Calculated properties

Formula, System, Method, Remark, Result
the gas-phase dissociation SiMe3Br⁺ → SiMe2Br + CH3⁺, -, ωB97M-V//ωB97X-D3(BJ), not checked against measurements, 0 K dissociation energy 4.02 eV
bare monoclinic HfO2(-111), "reaction Hf* + SiCl4(g) → [1 Si in Hf's place]* + HfCl4(g) at a top Hf atom (originally bonded to 6 O), 1.31 nm² cell", rev-vdW-DF2//r2SCAN+rVV10, not checked against measurements, ΔE_conv 1.01 eV
(001) surface of CuCl2, "top Cu atom (originally bonded to 4 Cl) carrying 1 Br (the surface has 1 Cl fewer), 1.67 nm² supercell", r2SCAN+rVV10, a lower magnetic state may exist, Cu Bader charge 0.97 e; outward shift of the Cu atom 0.05 angstrom; shortest Cu–surface bond length 2.27 angstrom; number of bonds anchoring the copper atom to the surface that remain 3
H_i in amorphous In2O3, "simulation cell of 180 atoms, sample ID 3", HSE06 (relaxed in HSE06), a learned potential made the glass; not checked against measurements; the RPA puts such levels lower in energy, "conduction band minimum minus the (+1/-1) transition level from the lowest formation energy over sites in each charge state (only the hydride included for -1) -1.49 eV; +1/-1 transition level depth below the conduction band edge, from the global-minimum site of each charge state -0.64 eV"